Relaxed structures from a DFT study of an adlayer of vtms on Al/Cu-terminated η2-CuAl(001) (axes b < c < a)

They can include metastable forms and reference structures, such as a clean host or a free molecule. Learned potentials proposed many of the starting structures, and made any amorphous part.

A slab (Al60C15Cu55H36Si3), relaxed in rev-vdW-DF2 with the first 80 atoms held:
169
Lattice="11.861 0 0 -5.7262 10.3872 0 0 0 30" pbc="T T F"
Al 3.222 1.439 6
Cu 5.719 1.651 6.026
Al -0.295 3.516 6
Cu 2.202 3.728 6.026
Al 8.048 5.594 6
Cu -1.315 5.806 6.026
Al 4.531 7.671 6
Cu 7.028 7.883 6.026
Al 1.013 9.749 6
Cu 3.511 9.961 6.026
Al 8.217 1.863 6.053
Al 4.699 3.94 6.053
Al 1.182 6.018 6.053
Al -2.335 8.095 6.053
Al 6.008 10.173 6.053
Cu 1.074 1.818 7.314
Cu 9.417 3.895 7.314
Cu 5.9 5.973 7.314
Cu 2.382 8.05 7.314
Cu -1.135 10.128 7.314
Cu 10.333 1.429 7.399
Cu 6.815 3.507 7.399
Cu 3.298 5.584 7.399
Cu -0.219 7.662 7.399
Cu -3.737 9.739 7.399
Al 5.745 1.694 8.638
Al 2.228 3.772 8.638
Al -1.29 5.849 8.638
Al 7.054 7.926 8.638
Al 3.536 10.004 8.638
Al 2.954 0.985 8.86
Al -0.563 3.063 8.86
Al 7.78 5.14 8.86
Al 4.263 7.217 8.86
Al 0.745 9.295 8.86
Al 0.163 0.276 9.083
Al 8.507 2.353 9.083
Al 4.989 4.431 9.083
Al 1.472 6.508 9.083
Al -2.046 8.586 9.083
Cu 7.436 0.541 10.321
Cu 3.919 2.618 10.321
Cu 0.401 4.696 10.321
Cu -3.116 6.773 10.321
Cu 5.227 8.851 10.321
Cu 4.834 0.152 10.406
Cu 1.317 2.229 10.406
Cu -2.201 4.307 10.406
Cu 6.143 6.384 10.406
Cu 2.625 8.462 10.406
Al 9.552 0.107 11.668
Cu 0.189 0.319 11.694
Al 2.686 0.531 11.72
Al 6.035 2.185 11.668
Cu 8.532 2.397 11.694
Al -0.832 2.608 11.72
Al 2.517 4.262 11.668
Cu 5.015 4.474 11.694
Al 7.512 4.686 11.72
Al -1 6.34 11.668
Cu 1.497 6.551 11.694
Al 3.995 6.763 11.72
Al -4.518 8.417 11.668
Cu -2.02 8.629 11.694
Al 0.477 8.841 11.72
Cu 7.404 0.486 12.982
Cu 3.886 2.564 12.982
Cu 0.369 4.641 12.982
Cu -3.148 6.718 12.982
Cu 5.195 8.796 12.982
Cu 4.802 0.097 13.067
Cu 1.284 2.175 13.067
Cu -2.233 4.252 13.067
Cu 6.111 6.33 13.067
Cu 2.593 8.407 13.067
Al 0.214 0.362 14.305
Al 8.557 2.44 14.305
Al 5.04 4.517 14.305
Al 1.523 6.595 14.305
Al -1.995 8.672 14.305
Al 2.28 3.866 14.504
Al 3.578 10.09 14.502
Al 5.768 1.685 14.614
Al -1.304 5.866 14.606
Al 7.064 7.899 14.626
Al 2.939 1.026 14.686
Al -0.523 3.06 14.717
Al 7.789 5.155 14.683
Al 4.235 7.235 14.728
Al 0.802 9.301 14.697
Cu 4.151 3.003 16.04
Cu 6.706 3.402 15.995
Cu -0.266 7.516 15.991
Cu 5.449 9.197 16.038
Cu -3.852 9.622 15.982
Cu 10.274 1.244 16.09
Cu 0.623 5.082 16.053
Cu 7.694 0.982 16.171
Cu 3.187 5.418 16.156
Cu -2.852 7.216 16.178
Cu 3.007 1.116 17.143
Al 8.93 3.145 17.071
Cu 7.795 5.358 17.145
Al -1.627 9.317 17.077
Cu -0.476 3.155 17.187
Al 1.962 3.324 17.225
Cu 4.404 7.234 17.209
Cu 0.81 9.449 17.157
Al 3.261 9.435 17.18
Al 0.472 0.731 17.583
Al 5.55 1.44 17.567
Al -1.407 5.572 17.57
Al 1.683 7.022 17.646
Al 6.886 7.709 17.647
Al 5.32 4.864 17.663
C 5.82 2.402 19.317
C -0.67 6.202 19.343
C -4.693 8.808 19.335
H 5.293 9.918 19.34
C -5.476 10.135 19.337
H 6.923 2.447 19.431
C 5.198 3.81 19.398
C 0.829 6.589 19.443
H -3.602 8.995 19.389
H 4.1 3.715 19.549
H -1.32 7.072 19.551
H 1.406 5.693 19.758
H 7.916 5.704 19.858
H -0.363 2.965 19.976
H -0.671 9.495 19.975
H 2.298 9.837 20.032
H 5.451 1.75 20.13
H 2.629 1.955 20.069
H -0.94 5.438 20.095
H 4.975 6.956 20.184
H 6.917 8.18 20.21
H 3.44 8.521 20.419
H 10.211 2.001 20.739
H 8.289 4.179 20.695
C 2.512 9.015 20.737
C -0.594 2.306 20.832
C 7.689 5.102 20.756
Si 0.548 0.801 20.872
Si 5.844 4.731 20.911
Si 1.021 7.854 20.856
C -0.47 9.013 20.948
H 3.034 0.522 21.039
C 2.341 1.374 20.962
C 4.871 6.331 21.086
H 3.799 6.104 21.205
H -1.392 8.508 21.276
H 8.045 5.67 21.631
H 2.697 9.471 21.725
H -0.254 9.819 21.669
H 2.502 2.016 21.844
H -0.497 2.909 21.75
H 5.186 6.933 21.953
H 6.158 2.749 22.416
H 5.263 9.813 22.409
C -5.56 10.181 22.422
C 5.592 3.692 22.466
C 1.09 6.899 22.483
H -4.894 9.308 22.504
H 4.53 3.438 22.605
H 0.208 6.244 22.578
H 1.986 6.263 22.554
H 0.298 0.401 23.331
H 1.095 7.582 23.347
H 5.929 4.238 23.361

A slab (Al60C15Cu55H36Si3), relaxed in rev-vdW-DF2 with the first 80 atoms held:
169
Lattice="11.861 0 0 -5.7262 10.3872 0 0 0 30" pbc="T T F"
Al 3.222 1.439 6
Cu 5.719 1.651 6.026
Al -0.295 3.516 6
Cu 2.202 3.728 6.026
Al 8.048 5.594 6
Cu -1.315 5.806 6.026
Al 4.531 7.671 6
Cu 7.028 7.883 6.026
Al 1.013 9.749 6
Cu 3.511 9.961 6.026
Al 8.217 1.863 6.053
Al 4.699 3.94 6.053
Al 1.182 6.018 6.053
Al -2.335 8.095 6.053
Al 6.008 10.173 6.053
Cu 1.074 1.818 7.314
Cu 9.417 3.895 7.314
Cu 5.9 5.973 7.314
Cu 2.382 8.05 7.314
Cu -1.135 10.128 7.314
Cu 10.333 1.429 7.399
Cu 6.815 3.507 7.399
Cu 3.298 5.584 7.399
Cu -0.219 7.662 7.399
Cu -3.737 9.739 7.399
Al 5.745 1.694 8.638
Al 2.228 3.772 8.638
Al -1.29 5.849 8.638
Al 7.054 7.926 8.638
Al 3.536 10.004 8.638
Al 2.954 0.985 8.86
Al -0.563 3.063 8.86
Al 7.78 5.14 8.86
Al 4.263 7.217 8.86
Al 0.745 9.295 8.86
Al 0.163 0.276 9.083
Al 8.507 2.353 9.083
Al 4.989 4.431 9.083
Al 1.472 6.508 9.083
Al -2.046 8.586 9.083
Cu 7.436 0.541 10.321
Cu 3.919 2.618 10.321
Cu 0.401 4.696 10.321
Cu -3.116 6.773 10.321
Cu 5.227 8.851 10.321
Cu 4.834 0.152 10.406
Cu 1.317 2.229 10.406
Cu -2.201 4.307 10.406
Cu 6.143 6.384 10.406
Cu 2.625 8.462 10.406
Al 9.552 0.107 11.668
Cu 0.189 0.319 11.694
Al 2.686 0.531 11.72
Al 6.035 2.185 11.668
Cu 8.532 2.397 11.694
Al -0.832 2.608 11.72
Al 2.517 4.262 11.668
Cu 5.015 4.474 11.694
Al 7.512 4.686 11.72
Al -1 6.34 11.668
Cu 1.497 6.551 11.694
Al 3.995 6.763 11.72
Al -4.518 8.417 11.668
Cu -2.02 8.629 11.694
Al 0.477 8.841 11.72
Cu 7.404 0.486 12.982
Cu 3.886 2.564 12.982
Cu 0.369 4.641 12.982
Cu -3.148 6.718 12.982
Cu 5.195 8.796 12.982
Cu 4.802 0.097 13.067
Cu 1.284 2.175 13.067
Cu -2.233 4.252 13.067
Cu 6.111 6.33 13.067
Cu 2.593 8.407 13.067
Al 0.214 0.362 14.305
Al 8.557 2.44 14.305
Al 5.04 4.517 14.305
Al 1.523 6.595 14.305
Al -1.995 8.672 14.305
Al 2.279 3.867 14.504
Al 3.578 10.091 14.501
Al 5.768 1.684 14.615
Al -1.304 5.866 14.606
Al 7.064 7.9 14.626
Al 2.939 1.026 14.686
Al -0.523 3.061 14.717
Al 7.789 5.156 14.683
Al 4.235 7.235 14.727
Al 0.802 9.301 14.698
Cu 4.149 3.003 16.038
Cu 6.705 3.403 15.995
Cu -0.268 7.517 15.991
Cu 5.448 9.198 16.037
Cu -3.853 9.623 15.982
Cu 10.272 1.246 16.089
Cu 0.622 5.084 16.055
Cu 7.693 0.985 16.173
Cu 3.184 5.421 16.155
Cu -2.853 7.217 16.177
Cu 3.006 1.117 17.143
Al 8.928 3.147 17.072
Cu 7.792 5.359 17.146
Al -1.629 9.318 17.077
Cu -0.478 3.157 17.187
Al 1.961 3.325 17.226
Cu 4.401 7.237 17.208
Al 3.258 9.437 17.178
Cu 0.807 9.453 17.157
Al 0.47 0.733 17.582
Al 5.549 1.445 17.573
Al -1.409 5.574 17.571
Al 1.678 7.025 17.649
Al 6.886 7.711 17.647
Al 5.316 4.867 17.654
C 5.811 2.414 19.322
C -0.677 6.206 19.344
C -4.699 8.812 19.335
H 5.283 9.913 19.326
C -5.487 10.135 19.333
H 6.912 2.468 19.44
C 5.178 3.817 19.39
C 0.82 6.602 19.447
H -3.608 9.003 19.391
H 4.079 3.715 19.526
H -1.332 7.071 19.552
H 1.4 5.71 19.77
H 7.889 5.698 19.863
H -0.423 2.953 19.969
H -0.727 9.489 19.986
H 2.239 9.875 20.009
H 5.442 1.764 20.138
H 2.58 1.995 20.097
H -0.943 5.44 20.096
H 4.947 6.985 20.118
H 6.912 8.183 20.21
H 3.406 8.586 20.414
H 10.158 1.969 20.718
C 2.467 9.066 20.724
C -0.653 2.29 20.822
H 8.239 4.204 20.763
C 7.64 5.129 20.777
Si 0.51 0.801 20.873
Si 5.791 4.764 20.901
Si 1 7.876 20.855
C 2.294 1.4 20.981
C 4.812 6.366 21.021
C -0.511 9.009 20.957
H 2.999 0.557 21.053
H 3.737 6.136 21.101
H -1.421 8.488 21.291
H 7.977 5.728 21.64
H -0.575 2.893 21.742
H 2.641 9.537 21.707
H -0.304 9.818 21.678
H 2.441 2.033 21.871
H 5.091 6.977 21.895
H 5.228 9.798 22.396
C -5.599 10.176 22.418
H 6.055 2.81 22.451
C 5.499 3.76 22.471
C 1.099 6.931 22.487
H -4.925 9.309 22.505
H 4.431 3.522 22.594
H 0.234 6.256 22.588
H 2.01 6.318 22.558
H 0.246 0.396 23.329
H 1.09 7.619 23.347
H 5.826 4.321 23.361

A slab (Al60C15Cu55H36Si3), relaxed in rev-vdW-DF2 with the first 80 atoms held:
169
Lattice="11.861 0 0 -5.7262 10.3872 0 0 0 30" pbc="T T F"
Al 3.222 1.439 6
Cu 5.719 1.651 6.026
Al -0.295 3.516 6
Cu 2.202 3.728 6.026
Al 8.048 5.594 6
Cu -1.315 5.806 6.026
Al 4.531 7.671 6
Cu 7.028 7.883 6.026
Al 1.013 9.749 6
Cu 3.511 9.961 6.026
Al 8.217 1.863 6.053
Al 4.699 3.94 6.053
Al 1.182 6.018 6.053
Al -2.335 8.095 6.053
Al 6.008 10.173 6.053
Cu 1.074 1.818 7.314
Cu 9.417 3.895 7.314
Cu 5.9 5.973 7.314
Cu 2.382 8.05 7.314
Cu -1.135 10.128 7.314
Cu 10.333 1.429 7.399
Cu 6.815 3.507 7.399
Cu 3.298 5.584 7.399
Cu -0.219 7.662 7.399
Cu -3.737 9.739 7.399
Al 5.745 1.694 8.638
Al 2.228 3.772 8.638
Al -1.29 5.849 8.638
Al 7.054 7.926 8.638
Al 3.536 10.004 8.638
Al 2.954 0.985 8.86
Al -0.563 3.063 8.86
Al 7.78 5.14 8.86
Al 4.263 7.217 8.86
Al 0.745 9.295 8.86
Al 0.163 0.276 9.083
Al 8.507 2.353 9.083
Al 4.989 4.431 9.083
Al 1.472 6.508 9.083
Al -2.046 8.586 9.083
Cu 7.436 0.541 10.321
Cu 3.919 2.618 10.321
Cu 0.401 4.696 10.321
Cu -3.116 6.773 10.321
Cu 5.227 8.851 10.321
Cu 4.834 0.152 10.406
Cu 1.317 2.229 10.406
Cu -2.201 4.307 10.406
Cu 6.143 6.384 10.406
Cu 2.625 8.462 10.406
Al 9.552 0.107 11.668
Cu 0.189 0.319 11.694
Al 2.686 0.531 11.72
Al 6.035 2.185 11.668
Cu 8.532 2.397 11.694
Al -0.832 2.608 11.72
Al 2.517 4.262 11.668
Cu 5.015 4.474 11.694
Al 7.512 4.686 11.72
Al -1 6.34 11.668
Cu 1.497 6.551 11.694
Al 3.995 6.763 11.72
Al -4.518 8.417 11.668
Cu -2.02 8.629 11.694
Al 0.477 8.841 11.72
Cu 7.404 0.486 12.982
Cu 3.886 2.564 12.982
Cu 0.369 4.641 12.982
Cu -3.148 6.718 12.982
Cu 5.195 8.796 12.982
Cu 4.802 0.097 13.067
Cu 1.284 2.175 13.067
Cu -2.233 4.252 13.067
Cu 6.111 6.33 13.067
Cu 2.593 8.407 13.067
Al 0.214 0.362 14.305
Al 8.557 2.44 14.305
Al 5.04 4.517 14.305
Al 1.523 6.595 14.305
Al -1.995 8.672 14.305
Al -1.258 5.944 14.504
Al 3.571 10.089 14.501
Al 5.753 1.699 14.616
Al 2.234 3.772 14.609
Al 7.059 7.909 14.625
Al 2.969 1.003 14.683
Al -0.579 3.083 14.707
Al 7.824 5.152 14.701
Al 4.234 7.247 14.698
Al 0.798 9.299 14.727
Cu 6.708 3.399 16.002
Cu 0.628 5.075 16.036
Cu 3.23 5.426 16.036
Cu 5.455 9.21 16.042
Cu -3.859 9.637 15.989
Cu 10.276 1.228 16.09
Cu 4.144 3.04 16.095
Cu -0.28 7.502 16.089
Cu 7.672 0.956 16.153
Cu -2.873 7.237 16.167
Al -1.637 9.434 17.046
Cu 2.873 1.248 17.135
Al 8.91 3.046 17.089
Cu 4.455 7.218 17.15
Cu -0.429 3.121 17.158
Cu 7.816 5.325 17.164
Al -1.522 5.431 17.23
Cu 0.814 9.43 17.21
Al 3.267 9.434 17.185
Al 0.45 0.721 17.642
Al 5.529 1.463 17.576
Al 2.067 3.618 17.647
Al 1.796 6.968 17.551
Al 6.887 7.678 17.641
Al 5.336 4.866 17.677
C 5.826 2.403 19.332
C -4.66 8.764 19.321
H -3.578 9.003 19.328
C 5.244 3.831 19.429
C 1.698 4.627 19.394
C 1.903 6.15 19.391
H 5.274 9.786 19.351
C -5.506 10.051 19.36
H 6.928 2.406 19.453
H 0.625 4.386 19.525
H -1.126 7.628 19.452
H 4.155 3.753 19.613
H 2.973 6.364 19.587
H 8.032 5.651 19.9
H -0.687 2.716 20.03
H 1.287 9.416 20.018
H 2.592 1.77 20.081
H 5.431 1.753 20.137
H 2.219 4.146 20.242
H -1.304 6.029 20.229
H 7.023 8.12 20.202
H 5.073 7.013 20.373
C -0.907 7.05 20.366
H 8.357 4.056 20.62
Si 0.94 7.039 20.749
C 7.802 4.998 20.759
Si 0.487 0.672 20.928
C -0.744 2.106 20.947
Si 5.948 4.709 20.946
C 1.541 8.822 20.913
C 2.277 1.268 21.011
H 10.089 1.713 21.016
H 2.635 8.866 21.041
H 2.956 0.413 21.167
H -1.481 7.505 21.191
C 5.092 6.36 21.261
H 4.051 6.196 21.577
H 8.207 5.489 21.66
H 2.432 1.972 21.845
H -0.584 2.777 21.807
H 1.079 9.316 21.782
H 5.6 6.91 22.069
H 0.817 5.105 22.333
H 6.212 2.679 22.402
C 1.144 6.154 22.406
C 5.674 3.636 22.474
H -4.869 9.159 22.523
H 5.27 9.604 22.455
C 6.295 10.008 22.461
H 4.604 3.409 22.61
H 2.186 6.157 22.758
H 0.53 6.643 23.18
H 0.28 0.219 23.378
H 6.025 4.152 23.382

A slab (Al60C15Cu55H36Si3), relaxed in rev-vdW-DF2 with the first 80 atoms held:
169
Lattice="11.861 0 0 -5.7262 10.3872 0 0 0 30" pbc="T T F"
Al 3.222 1.439 6
Cu 5.719 1.651 6.026
Al -0.295 3.516 6
Cu 2.202 3.728 6.026
Al 8.048 5.594 6
Cu -1.315 5.806 6.026
Al 4.531 7.671 6
Cu 7.028 7.883 6.026
Al 1.013 9.749 6
Cu 3.511 9.961 6.026
Al 8.217 1.863 6.053
Al 4.699 3.94 6.053
Al 1.182 6.018 6.053
Al -2.335 8.095 6.053
Al 6.008 10.173 6.053
Cu 1.074 1.818 7.314
Cu 9.417 3.895 7.314
Cu 5.9 5.973 7.314
Cu 2.382 8.05 7.314
Cu -1.135 10.128 7.314
Cu 10.333 1.429 7.399
Cu 6.815 3.507 7.399
Cu 3.298 5.584 7.399
Cu -0.219 7.662 7.399
Cu -3.737 9.739 7.399
Al 5.745 1.694 8.638
Al 2.228 3.772 8.638
Al -1.29 5.849 8.638
Al 7.054 7.926 8.638
Al 3.536 10.004 8.638
Al 2.954 0.985 8.86
Al -0.563 3.063 8.86
Al 7.78 5.14 8.86
Al 4.263 7.217 8.86
Al 0.745 9.295 8.86
Al 0.163 0.276 9.083
Al 8.507 2.353 9.083
Al 4.989 4.431 9.083
Al 1.472 6.508 9.083
Al -2.046 8.586 9.083
Cu 7.436 0.541 10.321
Cu 3.919 2.618 10.321
Cu 0.401 4.696 10.321
Cu -3.116 6.773 10.321
Cu 5.227 8.851 10.321
Cu 4.834 0.152 10.406
Cu 1.317 2.229 10.406
Cu -2.201 4.307 10.406
Cu 6.143 6.384 10.406
Cu 2.625 8.462 10.406
Al 9.552 0.107 11.668
Cu 0.189 0.319 11.694
Al 2.686 0.531 11.72
Al 6.035 2.185 11.668
Cu 8.532 2.397 11.694
Al -0.832 2.608 11.72
Al 2.517 4.262 11.668
Cu 5.015 4.474 11.694
Al 7.512 4.686 11.72
Al -1 6.34 11.668
Cu 1.497 6.551 11.694
Al 3.995 6.763 11.72
Al -4.518 8.417 11.668
Cu -2.02 8.629 11.694
Al 0.477 8.841 11.72
Cu 7.404 0.486 12.982
Cu 3.886 2.564 12.982
Cu 0.369 4.641 12.982
Cu -3.148 6.718 12.982
Cu 5.195 8.796 12.982
Cu 4.802 0.097 13.067
Cu 1.284 2.175 13.067
Cu -2.233 4.252 13.067
Cu 6.111 6.33 13.067
Cu 2.593 8.407 13.067
Al 0.214 0.362 14.305
Al 8.557 2.44 14.305
Al 5.04 4.517 14.305
Al 1.523 6.595 14.305
Al -1.995 8.672 14.305
Al -1.259 5.944 14.504
Al 3.571 10.089 14.502
Al 5.753 1.699 14.616
Al 2.234 3.772 14.609
Al 7.059 7.908 14.625
Al 2.969 1.003 14.683
Al -0.579 3.084 14.706
Al 7.824 5.152 14.702
Al 4.234 7.247 14.698
Al 0.798 9.299 14.727
Cu 6.709 3.399 16.002
Cu 0.629 5.075 16.036
Cu 3.231 5.425 16.036
Cu 5.455 9.21 16.042
Cu -3.859 9.637 15.989
Cu 10.276 1.229 16.089
Cu 4.144 3.039 16.095
Cu -0.28 7.501 16.09
Cu 7.672 0.956 16.153
Cu -2.872 7.238 16.168
Al -1.637 9.433 17.047
Cu 2.873 1.248 17.136
Al 8.91 3.046 17.088
Cu 4.456 7.218 17.15
Cu -0.43 3.122 17.158
Cu 7.816 5.326 17.164
Al -1.521 5.432 17.23
Cu 0.814 9.429 17.21
Al 3.267 9.434 17.185
Al 0.45 0.723 17.641
Al 5.529 1.462 17.576
Al 2.067 3.617 17.647
Al 1.797 6.968 17.552
Al 6.888 7.679 17.642
Al 5.336 4.866 17.677
C 5.827 2.402 19.332
C -4.662 8.767 19.323
H -3.581 9.007 19.331
H 5.27 9.787 19.347
C 5.245 3.831 19.429
C 1.7 4.626 19.393
C 1.907 6.148 19.391
C -5.509 10.053 19.359
H 6.929 2.405 19.453
H 0.626 4.386 19.524
H -1.117 7.639 19.462
H 4.156 3.753 19.615
H 2.978 6.36 19.584
H 8.033 5.655 19.9
H -0.692 2.72 20.025
H 1.308 9.415 20.029
H 2.585 1.771 20.092
H 5.431 1.753 20.137
H 2.219 4.143 20.241
H -1.298 6.038 20.232
H 7.02 8.123 20.203
H 5.076 7.013 20.375
C -0.898 7.057 20.373
H 8.36 4.058 20.616
C 7.804 4.999 20.758
Si 0.95 7.036 20.753
Si 0.475 0.674 20.928
C -0.755 2.109 20.941
Si 5.95 4.708 20.946
C 1.56 8.816 20.922
C 2.264 1.27 21.021
H 10.077 1.716 21.003
H 2.655 8.853 21.049
H 2.943 0.416 21.182
H -1.47 7.51 21.2
C 5.094 6.36 21.262
H 4.053 6.195 21.578
H 8.209 5.488 21.66
H -0.601 2.779 21.803
H 1.102 9.31 21.794
H 2.414 1.976 21.854
H 5.602 6.909 22.071
H 0.818 5.098 22.33
H 6.22 2.679 22.402
C 1.151 6.145 22.406
H 5.248 9.607 22.448
C 5.678 3.635 22.474
H -4.891 9.161 22.527
C 6.273 10.011 22.46
H 4.609 3.405 22.609
H 2.194 6.14 22.757
H 0.542 6.634 23.183
H 0.253 0.223 23.377
H 6.028 4.152 23.382

A slab (Al60C20Cu55H48Si4), relaxed in rev-vdW-DF2 with the first 80 atoms held:
187
Lattice="11.861 0 0 -5.7262 10.3872 0 0 0 30" pbc="T T F"
Al 3.222 1.439 6
Cu 5.719 1.651 6.026
Al -0.295 3.516 6
Cu 2.202 3.728 6.026
Al 8.048 5.594 6
Cu -1.315 5.806 6.026
Al 4.531 7.671 6
Cu 7.028 7.883 6.026
Al 1.013 9.749 6
Cu 3.511 9.961 6.026
Al 8.217 1.863 6.053
Al 4.699 3.94 6.053
Al 1.182 6.018 6.053
Al -2.335 8.095 6.053
Al 6.008 10.173 6.053
Cu 1.074 1.818 7.314
Cu 9.417 3.895 7.314
Cu 5.9 5.973 7.314
Cu 2.382 8.05 7.314
Cu -1.135 10.128 7.314
Cu 10.333 1.429 7.399
Cu 6.815 3.507 7.399
Cu 3.298 5.584 7.399
Cu -0.219 7.662 7.399
Cu -3.737 9.739 7.399
Al 5.745 1.694 8.638
Al 2.228 3.772 8.638
Al -1.29 5.849 8.638
Al 7.054 7.926 8.638
Al 3.536 10.004 8.638
Al 2.954 0.985 8.86
Al -0.563 3.063 8.86
Al 7.78 5.14 8.86
Al 4.263 7.217 8.86
Al 0.745 9.295 8.86
Al 0.163 0.276 9.083
Al 8.507 2.353 9.083
Al 4.989 4.431 9.083
Al 1.472 6.508 9.083
Al -2.046 8.586 9.083
Cu 7.436 0.541 10.321
Cu 3.919 2.618 10.321
Cu 0.401 4.696 10.321
Cu -3.116 6.773 10.321
Cu 5.227 8.851 10.321
Cu 4.834 0.152 10.406
Cu 1.317 2.229 10.406
Cu -2.201 4.307 10.406
Cu 6.143 6.384 10.406
Cu 2.625 8.462 10.406
Al 9.552 0.107 11.668
Cu 0.189 0.319 11.694
Al 2.686 0.531 11.72
Al 6.035 2.185 11.668
Cu 8.532 2.397 11.694
Al -0.832 2.608 11.72
Al 2.517 4.262 11.668
Cu 5.015 4.474 11.694
Al 7.512 4.686 11.72
Al -1 6.34 11.668
Cu 1.497 6.551 11.694
Al 3.995 6.763 11.72
Al -4.518 8.417 11.668
Cu -2.02 8.629 11.694
Al 0.477 8.841 11.72
Cu 7.404 0.486 12.982
Cu 3.886 2.564 12.982
Cu 0.369 4.641 12.982
Cu -3.148 6.718 12.982
Cu 5.195 8.796 12.982
Cu 4.802 0.097 13.067
Cu 1.284 2.175 13.067
Cu -2.233 4.252 13.067
Cu 6.111 6.33 13.067
Cu 2.593 8.407 13.067
Al 0.214 0.362 14.305
Al 8.557 2.44 14.305
Al 5.04 4.517 14.305
Al 1.523 6.595 14.305
Al -1.995 8.672 14.305
Al 7.119 8.004 14.472
Al 5.761 1.672 14.617
Al 2.186 3.766 14.629
Al -1.245 5.829 14.621
Al 3.532 10.018 14.611
Al 2.942 0.989 14.689
Al -0.563 3.079 14.712
Al 7.773 5.161 14.674
Al 4.305 7.211 14.666
Al 0.76 9.307 14.7
Cu 10.24 1.303 16.048
Cu 4.121 2.97 16.013
Cu 6.718 3.365 15.992
Cu 3.202 5.451 15.957
Cu -2.89 7.122 16.016
Cu -0.352 7.559 16.017
Cu 5.468 9.239 15.988
Cu 7.706 0.926 16.125
Cu -3.8 9.546 16.062
Cu 0.671 5.114 16.234
Cu 3.151 0.994 17.136
Cu 7.83 5.212 17.125
Al 1.863 7.295 17.1
Cu 4.293 7.396 17.095
Cu -0.485 3.174 17.2
Al 6.76 7.421 17.152
Cu 0.737 9.492 17.179
Al 5.244 4.938 17.436
Al 0.534 0.808 17.493
Al 5.633 1.469 17.599
Al 8.768 2.883 17.631
Al -1.517 5.52 17.574
Al 2.045 3.368 17.674
Al -1.779 9.016 17.721
Al 3.505 9.784 17.677
H 3.604 5.754 19.148
H 6.434 9.179 19.079
C 4.172 4.806 19.152
C 6.063 10.223 19.153
C 6.35 2.337 19.281
H 3.743 2.678 19.307
H 5.965 3.365 19.293
C 3.188 3.643 19.331
C -1.304 6.598 19.273
H -0.222 6.83 19.329
H -3.21 7.647 19.252
C 7.875 2.338 19.387
C -2.132 7.892 19.383
C 4.546 10.276 19.381
H 10.008 0.952 19.505
H 8.203 1.301 19.563
H 7.883 5.552 19.761
H 4.795 7.234 19.882
H 0.468 0.278 20.009
H 4.875 4.885 20.001
H 5.888 1.833 20.145
H -1.08 3.602 20.126
H -1.514 5.911 20.112
H 1.74 8.656 20.278
H 3.88 0.655 20.395
H -0.253 10.266 20.479
H 0.621 5.306 20.687
H 0.737 2.01 20.833
C 7.741 5.112 20.764
Si 8.393 3.35 20.894
C 4.842 7.649 20.899
H 6.667 5.16 20.997
Si 4.064 9.356 20.96
C -1.219 10.361 20.993
C -1.599 3.346 21.066
Si 2.519 3.738 21.098
H 2.116 6.195 21.057
Si -2.005 8.665 21.121
C 2.197 9.207 21.119
H 5.9 7.681 21.188
H 1.729 10.202 21.157
C 1.52 5.306 21.317
H -4.418 9.351 21.338
H -1.264 2.343 21.36
H 8.262 5.762 21.485
H 2.172 1.338 21.643
C 1.522 2.221 21.567
H 4.328 6.949 21.576
H -1.256 4.047 21.844
H 0.045 7.445 21.935
H 4.686 0.437 21.977
H 1.927 8.683 22.05
C -3.676 8.844 21.967
H 4.588 2.893 22.199
H 4.588 4.673 22.244
C 3.952 3.78 22.327
C -0.974 7.619 22.298
H -4.085 7.864 22.256
H 1.195 5.417 22.363
H 11.494 0.05 22.469
H 1.035 2.363 22.546
C 7.687 2.636 22.493
H 6.598 2.77 22.55
H -1.437 6.637 22.482
C 4.697 10.197 22.529
H 7.901 1.564 22.611
H 9.88 0.733 22.771
H -3.557 9.436 22.89
H -0.907 8.142 23.267
H 8.127 3.16 23.358
H 3.55 3.753 23.353
H 4.565 9.503 23.377
